Calculated properties

A neutral La-on-In antisite (La_In) in La2Zn2In [P4/mbm] (30-atom cell, μ_i = μ_i(pure element)) was studied in r²SCAN, where its E_f equals 1.59 eV.
Within r²SCAN, the neutral Te vacancy (V_Te) (site 3 of 4) in Pb6SSeTe4 [P1] (36-atom cell, μ_i = μ_i(pure element)) is found to have an E_f of 2.22 eV.
The neutral Sb vacancy (V_Sb) in Pd3Sb2S2 [I213] (28-atom cell, μ_i = μ_i(pure element)) was studied in PBEsol, where its E_f equals 0.99 eV.
Within r²SCAN+SOC, a neutral I vacancy (site 1 of 2) in Cs2NbClI5 [I4mm] (36-atom cell, from the pure elements) (remark: doubtful: it includes the strain energy of another functional's geometry) is found to have an E_f of 1.79 eV.
The neutral In vacancy (V_In) (site 2 of 4) in ordered InP0.5Sb0.5 [P1] (32-atom cell, μ_i = μ_i(pure element)) was studied in optPBE-vdW (remark: doubtful: it includes the strain energy of another functional's geometry), where its E_f equals 1.74 eV.
Within r²SCAN, a neutral He interstitial in Rb2NbCl6 [Fm-3m] (36-atom cell, from the pure elements) is found to have an E_f of 0.31 eV.
Neutral Cu in an interstitial position (Cu_i) in Zn3InFeO6 [R3m] (33-atom cell, μ_i = μ_i(pure element)) was studied in PBEsol (remark: not the ground state), where its E_f equals 2.80 eV.
Neutral H in an interstitial position (H_i) in Y2CrPt3Si4 [P-4m2] (30-atom cell, μ_i = μ_i(pure element)) was studied in r²SCAN+rVV10 (remark: doubtful: it includes the strain energy of another functional's geometry), where its E_f equals 0.01 eV.
A neutral Sc vacancy (site 3 of 3) in Sc5O2 [P-1] (28-atom cell, Sc-rich) was studied in PBEsol, where its E_f equals 2.22 eV.
Within PET-OMat-S (machine-learned potential), the neutral Al vacancy (V_Al) (next to 4 As) in Al6PAs5 [C222] (48-atom cell, μ_i = μ_i(pure element)) is found to have an E_f of 4.07 eV.
Within r²SCAN, a neutral vanadium-on-Nb antisite in NbVC [C2/m] (36-atom cell, μ_i = μ_i(pure element)) is found to have an E_f of 0.01 eV.
A neutral Nb-on-Hf antisite (Nb_Hf) in Hf2NbAl [P4/mmm] (32-atom cell, μ_i = μ_i(pure element)) was studied in rev-vdW-DF2 (remark: doubtful: it includes the strain energy of another functional's geometry), where its E_f equals 0.15 eV.
The neutral Cu self-interstitial (Cu_i) in CaCu2Ge [P63/mmc] (32-atom cell, μ_i = μ_i(pure element)) was studied in HSE06 (remark: doubtful: it includes the strain energy of another functional's geometry), where its E_f equals 0.35 eV.
Within r²SCAN, the neutral S vacancy (V_S) (site 1 of 2) in GaAlS3 [R32] (70-atom cell, μ_i = μ_i(pure element)) is found to have an E_f of 2.57 eV.
Within PBEsol, the neutral Na vacancy (V_Na) in NaO [Cmce] (O-rich limit, 32-atom supercell) is found to have an E_f of 0.24 eV.
Within PBEsol, the neutral Zn vacancy (V_Zn) (5-fold site) in CaZn2Sn2 [P4/nmm] (30-atom cell, μ_i = μ_i(pure element)) (remark: doubtful) is found to have an E_f of -0.16 eV.